crystal & system & functional & remark & result \\
\hline
surface reaction O₂(ad) → 2 O(ad) on Rh(111) with coadsorbed CO (6.0 nm⁻²) & 1.01 nm² surface supercell & rev-vdW-DF2 & not checked against measurements & reaction energy relative to isolated adsorbed species, without coadsorbate interactions -2.31 eV \\
H at an interstitial site in amorphous InGaZnO₄ formed by cooling at 3 K/ps & - & HSE06 & a learned potential made the glass; not checked against measurements; the RPA puts such levels lower in energy & standard deviation among samples of the +1/-1 charge-state transition level, taking the energetically most favourable site for each charge and only hydridic H at charge -1 0.11 eV \\
extra K atom in organosilicate glass (SiCOH) with one methyl group to three Si & q = +1 e, Fermi level in mid-gap, arithmetic mean over the global-minimum sites of the cells & DD-PBE0 on r²SCAN geometries & not checked against measurements; the glass is a bond-switching model & insertion energy relative to an isolated K atom -3.21 eV \\
hcp Ru(0001) / 4 atomic planes of fcc Ir(111) / hcp Ru(0001) junction & from bottom to top, strain no more than 0.4%, close-packed rows aligned & PBEsol + Landauer transport & the same calculation in r2SCAN missed its lab check on sharp joins of pure metals; an idealized interface & AR 0.277 fΩ m²; average electron reflection coefficient 31.4 %; Landauer conductance per unit cross-sectional area 1.132 ×10¹⁵ S/m² \\
SiO₂ (amorphous, densified) & one CO molecule, bottleneck of one cell, ring = 8 Si + 8 O, d(bottleneck center–nearest atom) = 1.67 Å in the unperturbed host, guest–host d_min = 2.42 Å for C···O & r²SCAN on r²SCAN+rVV10 geometries & not checked against measurements; the glass is a bond-switching model & E_a for permeation (highest transition state on the easiest route through the glass vs. the free gas) 1.91 eV; percolation barrier for diffusion through the glass, measured from the deepest site 1.84 eV \\
Ti(OiPr)4 adsorbed on bare Ge(100), with buckled dimers (p(2×2)) & adsorbed as the whole molecule, 0.39 per square nanometre & r²SCAN+rVV10 & this method missed its lab check & adsorption energy, defined as E(adsorbate/surface) − E(surface) − E(free adsorbate) -1.84 eV \\
gallium-doped wurtzite Al₀.₇₅Sc₀.₂₅N (8.33% of cation sites) & (0001) epitaxial film, biaxial strain of -1%, alloy modelled by one Al₃₂Sc₁₂Ga₄N₄₈ SQS, spatially uniform P reversal passing through hexagonal BN-like layers & r²SCAN+rVV10 & - & P_s along c (ΔP/2) 123.9 μC/cm2; mean displacement of the anion sublattice relative to the cation sublattice 1.168 angstrom; effective anion charge averaged over the switching path -2.97 e \\
polar o-HfO₂ with 6.25% of the cations replaced by Be and 3.12% of the O sites left vacant as compensation & at zero stress, one Hf₃₀Be₂O₆₂ SQS realization, spatially uniform switching, roles of polar and spacer layers exchanged & r²SCAN+rVV10 & - & mean displacement of the anion sublattice relative to the cation sublattice 0.445 angstrom; effective anion charge averaged over the switching path -1.99 e \\
amorphous HfO2 with 6.7 F per nm² & reaction Hf* + 4 F* + 4 SiH4(g) → Hf vacancy + HfH4(g) + 4 SiH3F(g) at a top Hf atom (originally bonded to 5 F and 1 O), 1.19 nm² cell & HSE06-D3(BJ)//r²SCAN+rVV10 & r2SCAN+rVV10 missed its lab check on which materials etch; one patch of a glass that a learned potential made; the surface is metastable, as it has a lower form & total reaction energy per atom removed 8.79 eV \\
Gd,Si-codoped polar orthorhombic (Pca2_1) Hf₀.₅Zr₀.₅O₂ with Gd on 6.25% and Si on 3.12% of the cation sites and compensating vacancies on 1.56% of the O sites & zero pressure, single Zr₁₅Hf₁₄Gd₂SiO₆₃ SQS realization, uniform (no nucleation or domain walls) switching via Pbcm with through-plane O displacement past the cations & HSE06 on r²SCAN+rVV10 geometries & 4f levels left out & theoretical E_g (at the transition state) 5.09 eV \\
the gas-phase dissociation HfHCl3⁻ → HfHCl2 + Cl⁻ & - & ωB97M-V//ωB97X-D3(BJ) & not checked against measurements & ΔE_diss(0 K) 2.82 eV \\
the aqueous conversion of [Ca(NH3)(H2O)7]²⁺ (square antiprismatic, singlet) to [Ca(NH3)(H2O)6]²⁺ (capped octahedral, singlet) & balanced by liquid water & ωB97M-V/SMD//B3LYP-D4 with no outer waters & not checked against measurements & standard Gibbs free energy change at 25 °C 3.6 kJ/mol \\